Calculated properties

[PBEsol+SOC] FeMoO₄Cl in P4/nmm, no. 129, isolated sheet, 1L (remark: not the ground state): electron affinity = 6.80 eV
[DFT-r2SCAN] LuSeO₃F in P2₁/m, no. 11, (010) surface, 13.8 Å thick layer (remark: doubtful: the cells may differ in a second way, such as a distortion that only some of them made, so their differences needn't come from the stated change): surface energy = 0.50 J/m2